| crystal | symmetry | functional | LTC in the direction of easiest heat flow at 300 K from the phonon Boltzmann equation at the r2SCAN level [W/m-K] |
|---|---|---|---|
| Li₂HgSiSe₄ | I4̄2m | r²SCAN | 2.24 |
| Ba₃(CO₃)Cl₄ | Pnma | r²SCAN | 0.81 |